Computed values

Cu2Al2Se3Te (C2) by OFR2 => hole effective mass (harmonic mean over directions) 0.347 mₑ
YInO$_{3}$ (Cm) by WC (remark: doubtful) => hole effective mass (harmonic mean over directions) 4.000 mₑ
Ca4GeTe5 (I4/mmm) by optB88-vdW (remark: doubtful) => hole effective mass (harmonic mean over directions) 0.146 mₑ
Zn3NF3 (Pm-3m) by TASK => hole effective mass (harmonic mean over directions) 0.762 mₑ